Simulation summary

Formula & Space group & Case & Theory & Remark & Result \\
\hline
polar orthorhombic (Pca21) ZrO2 with Ge on 12.5% of the cation sites, with the dopants filling adjacent cation planes in turn, normal to the polar phase's a axis & - & stress-free, Zr28Ge4O64 cell, uniform polarization reversal with the polar and spacer layers swapping roles & r²SCAN+rVV10 & this method missed its lab check; real films switch at far lower fields & E$_c$,int from the path's maximum slope, forward direction 8.1 MV/cm; backward-switching intrinsic E$_c$, from the steepest gradient of the energy–polarization path 7.1 MV/cm \\
HfO2 & Pca21 & Ta on Hf's site, in its lowest form at each charge & DD-r²SCAN & not checked against measurements & minimum eigenvalue of the elastic dipole tensor P(q = +1), electron chemical potential at the VBM (positive for a defect that expands the host) -7.9 eV; elastic dipole P$_{mid}$ (intermediate eigenvalue, positive for outward expansion of the crystal), charge +1, E$_F$ = VBM -5.8 eV; largest eigenvalue of the defect force-dipole tensor at charge +1, with the Fermi level at the valence band edge (positive when the defect expands the lattice) -2.4 eV \\
low-density amorphous InGaZnO$_4$ (5.24 g/cm³) & - & Zn atom (bonded to 3 O and 1 H; to 4 O without the defect; 1.91 Å from the defect) at an O vacancy holding two H (charge 0; as two H on metals; the missing O was bonded to 2 Ga and 1 Zn; nearest metals Ga at 1.9 Å, Zn at 2.1 Å, Ga at 2.2 Å, In at 3.4 Å and Ga at 3.7 Å) & r²SCAN & not checked against measurements; a learned potential made the glass; with the core hole its sign may differ & Zn 1s binding energy shift without final-state effects, relative to the Zn average in the defect-free film 0.42 eV; initial-state contribution to the Zn 1s binding energy shift, referenced to the same atom with no defect present 0.61 eV \\
wurtzite-structure AlN containing 16.7 at.% calcium and 16.7 at.% zirconium relative to total cations & - & (0001) film at +3% biaxial strain, one quasi-random Al32Ca8Zr8N48 cell & r²SCAN+rVV10 & not checked against measurements & a-axis length 3.405 Å; lattice constant c 4.976 Å \\